Compound	Space group	Case	Method	Remark	Result	observed
InAl5P2As4	No. 156	Al_In⁰, periodic cell with 48 atoms	RS-DDH	-	calculated largest gap near E_F 1.517 eV; calculated energy gap between occupied and unoccupied states 1.517 eV	-
Ag2ZnSiS4	Pmn21	Ge substituting for Si, 1 in 4	hybrid DFT (HSE06)	-	calculated largest gap near E_F 2.348 eV; calculated energy gap between occupied and unoccupied states 2.348 eV	undoped Ag2ZnSiS4 (monoclinic, Pc): band gap 3.28 eV (direct)
Ga3Al3P5Sb	No. 8	Ge_Al (site 1 of 3), sublattice concentration 1/9	vdW-DF-C09	-	calculated largest gap near E_F 0.617 eV; calculated energy gap between occupied and unoccupied states 0.000 eV	-
AgCrO3F	No. 12	N_O (1-fold site), sublattice concentration 1/12	HSE06+D3(BJ)	doubtful	calculated largest gap near E_F 1.458 eV; calculated energy gap between occupied and unoccupied states 1.458 eV; cell spin magnetic moment 1 μB; largest local spin magnetic moment μ_spin 0.609 μB	-
SiTe2	-	V_Si⁰ in a sheet, periodic cell with 24 atoms	DFT (LDA)	-	calculated largest gap near E_F 1.108 eV; calculated energy gap between occupied and unoccupied states 1.108 eV	-
ordered Cd0.75Zn0.25Te	No. 6	Cd_Zn⁰, periodic cell with 32 atoms	DFT (PBEsol)	-	calculated largest gap near E_F 0.753 eV; calculated energy gap between occupied and unoccupied states 0.753 eV	-
ZrVSi2O7	No. 5	-	hybrid DFT (HSE06)	-	calculated largest gap near E_F 2.526 eV; calculated energy gap between occupied and unoccupied states 2.526 eV; largest local spin magnetic moment μ_spin 2.639 μB	-
K2NaIrCl6	I4/m	neutral Na-on-K antisite, 30-atom cell	hybrid DFT (HSE06)	-	calculated largest gap near E_F 3.246 eV; calculated energy gap between occupied and unoccupied states 3.246 eV	-